| Crystal | Space group | Theory | Electronic density of states near the Fermi level (within about 0.4 eV) [states/eV per atom] |
|---|---|---|---|
| TiTaRu2 | P4/mmm, tetragonal | revTPSS | 0.990 |
| TiW3Al2C2 | P-3m1, trigonal | PBEsol | 0.456 |